Computed values

At the rev-vdW-DF2 level, GaMe3 adsorbed on Mo(110), with half a layer of O in threefold hollows (2×1) (0.89 intact molecules per nm²) (remark: at best metastable, as a reacted form is lower in r2SCAN+rVV10) shows a shortest bond from adsorbate C to surface Mo of 2.42 Å.